Calculated properties

[DFT-PBE] RuBe3 in P63/mmc: volumetric mass density = 5.69 g/cc, energy relative to the most stable decomposition products = 12 meV/atom, atomisation energy per atom = 4.80 eV per atom, density of states at the Fermi level = 0.29 per eV per atom
[r2SCAN+rVV10] Fe3 O6 U1 in R-3: volumetric mass density = 6.94 g/cc, energy relative to the most stable decomposition products = 111 meV/atom, atomisation energy per atom = 5.96 eV per atom